atomic N adsorbed on Ge(111), with one H on each top Ge atom, coverage 0.80 per nm² by r2SCAN+rVV10 (remark: at best metastable, as a reacted form is lower in r2SCAN+rVV10; a bond of the surface opens) => energy cost of deforming the surface to its adsorbed geometry 1.41 eV, E_int between the deformed adsorbate and surface -3.97 eV, nonlocal dispersion component of E_ads -0.09 eV, ΔZPVE upon adsorption 0.09 eV, ω_max of the adsorbate (harmonic) 826 cm^-1
interstitial N at the coincidence interface of Si-terminated CoSi2(111) with bcc Ta(110), one solute atom per 1.22 nm², matched at 5:8 surface cells, rotated by 24.7°, Ta strained by 0.5% and -1.5% by PBEsol (remark: the same calculation in r2SCAN missed its lab check; an idealized interface, with no sites tried inside the Ta; the conductor would break within itself first) => Δ(2γ_int) per solute atom in the Rice-Wang model, solute on the CoSi2 fracture surface (negative = embrittling) 1.94 eV
solid Zr(C6H6NO)2(OiPr)2 (C6H6NO has SMILES Cc1cccc([O-])n1), molecular solid in P21/c, primitive cell of 8 formula units, assumed to pack like the corresponding titanium compound by r2SCAN+rVV10//rev-vdW-DF2 (remark: the same calculation in rev-vdW-DF2 missed its lab check on differences between like compounds) => sublimation energy at 0 K without ZPE 138.2 kJ mol⁻¹, sublimation enthalpy at 298 K, estimated as the static lattice energy magnitude minus 2RT 133.2 kJ mol⁻¹
uncovered (111) face of platinum, F atom (bonded to Pt of the surface) of adsorbed atomic F, coverage = 0.94/nm2 by r2SCAN ΔSCF on r2SCAN+rVV10 geometries (remark: not checked against measurements) => F 1s binding energy shift relative to F bonded to H in gas-phase HF (work function of the adsorbate-free surface added) -7.18 eV, F 1s BE shift, initial-state part (adsorbate-free surface WF added, reference: F bonded to H in gas-phase HF) -1.16 eV, electronic relaxation part of the work-function-corrected fluorine 1s XPS shift vs. F attached to H in HF vapour (Φ of the adsorbate-free surface added) -6.02 eV
zinc-blende boron nitride, interstitial hydrogen atom adjacent to sulfur incorporated on the nitrogen sublattice, charge +1, spin 1/2, about Cs symmetry, nucleus: S with 4 B at 1.72 to 1.80 Å, part of the defect, 1.72 Å from the atom with the most spin by HSE06 (remark: this charge is never the stable one) => ³³S NQCC -3.40 MHz, ηQ 0.04, local spin population from Voronoi analysis 0.035 electrons, s-projected spin magnetization within the atom's PAW sphere -0.003 electrons, p-projected spin magnetization within the atom's PAW sphere -0.015 electrons, d-orbital spin population in the atom's PAW sphere 0.044 electrons
double-layer MoSi2N4 with no interlayer rotation and AbBcBbA BcCaCcB stacking order, under 2 GPa of vertical compressive stress, atomic planes lettered upward, capitals mark anions by HSE06 on r2SCAN+rVV10 geometries (remark: not checked against measurements) => ΔV (electrostatic potential averaged over atomic sites, top layer − bottom layer) 178.6 mV
MgZn3Se4 [P-43m], arsenic incorporated on the magnesium sublattice, atomically ordered alloy, each species in equilibrium with its pure elemental phase by r2SCAN with HSE06 band edges (remark: not checked against measurements) => defect formation energy E^f for a mid-gap Fermi level 4.02 eV, equilibrium charge state for a mid-gap Fermi level 1 e
amorphous mixed oxide of indium, gallium and zinc in the atomic proportions 3:2:1, In atom (bonded to 6 O at 2.04 to 2.35 Å) (the lower in coupling of 2 such), defect-free, melt-quenched sample 5 by HSE06 on r2SCAN geometries (remark: such values missed their lab check, which had only other elements; a learned potential made the glass; the sign means little, as η is near 1) => ¹¹⁵In quadrupolar coupling constant C_Q -220 MHz
the reaction MoOF4* + H* → MoOF3* + HF* on Mo(110) precovered with 10.7 H per nm², 1.12 nm² cell by RPBE//rev-vdW-DF2 (remark: the barrier may be too high, as the path starts above the reactants' lowest state; the barrier may be too low, as DFT didn't follow the whole path) => energy barrier measured from the isolated adsorbed reactants 1.75 eV
acetylacetone (enol) adsorbed on fluorinated α-Al2O3(1-102), with 8.2 terminal F and 8.2 bridging F per nm², undissociated, 0.82 molecules/nm² by HSE06-D3//r2SCAN+rVV10 (remark: not checked against measurements; the surface is metastable, as it has a lower form; a bond of the surface opens) => adsorption energy, defined as E(adsorbate/surface) − E(surface) − E(free adsorbate) -2.57 eV
luzonite Ga3AlAs4 [P-43m], interstitial oxygen atom, atomically ordered alloy, each species in equilibrium with its pure elemental phase by rev-vdW-DF2 with HSE06 band edges (remark: a lower state may be missing; not checked against measurements) => defect formation energy E^f for a mid-gap Fermi level -1.55 eV, equilibrium charge state for a mid-gap Fermi level 0.00 e
initially bare monoclinic HfO2(-111), then modified (O replaced by 2 Cl: 3.1 per nm²), recoil ejection of Hf from the surface, kick along the outward normal to the Hf atom, which has 5 Hf-O and 1 Hf-Cl bonds to the surface and lies 2.63 Å below the highest atom, 1.31 nm² cell at 0 K, one trajectory after a recoil of 22.56 eV, the departing fragment being the kicked atoms with any ligands that hung on them, less any that have broken away by r2SCAN molecular dynamics (remark: may be off, as the trajectory didn't conserve energy well) => restoring force acting on the outgoing fragment, t = 10.41 fs 5.87 eV/Å, restoring force acting on the outgoing fragment, t = 22.27 fs 6.98 eV/Å, restoring force acting on the outgoing fragment, t = 35.43 fs 6.63 eV/Å, restoring force acting on the outgoing fragment, t = 47.62 fs 6.56 eV/Å, restoring force acting on the outgoing fragment, t = 64.22 fs 7.01 eV/Å, restoring force acting on the outgoing fragment, t = 85.56 fs 2.51 eV/Å
reaction Rh(CH2CHCHCH2)(Cp)* → Rh(CH2CHCHCH2)* + (Cp)* on Rh(111) precovered with 7.6 CO per nm², slab cell with a surface area of 1.57 nm² by harmonic transition-state theory on RPBE//rev-vdW-DF2 (remark: may be too fast, as any rise to the separated fragments isn't counted) => log10 γ (reaction probability per gas-phase collision with the surface, no blocking by the layer, 300 °C) -16.8
an extra Ir atom in amorphous Y2Si2O7, charge +2, mean over cells' lowest sites by r2SCAN (remark: this method missed its lab check; a learned potential made the glass) => nearest-neighbour distance from Ir 1.94 Å
adsorbed NH2 on bare Ni(100), undissociated, 1.04 molecules/nm² by rev-vdW-DF2 => minimum N-Ni distance between adsorbate N and surface Ni 1.90 Å
aluminum-containing Σ = 7 (321)[-111] symmetrical tilt boundary in face-centred cubic Ir, substitutional (Ir replaced), solute loading 1.21 atoms per nm² by PBEsol with spin–orbit coupling + Landauer transport (remark: the same calculation in r2SCAN missed its lab check on pure metals' clean boundaries; may not be converged) => excess specific resistance relative to the clean boundary 0.029 fΩ m², AR 0.772 fΩ m², ⟨R⟩, average electron reflection probability 59.6 %, Landauer–Büttiker conductance per unit area 0.7721 ×10¹⁵ S/m²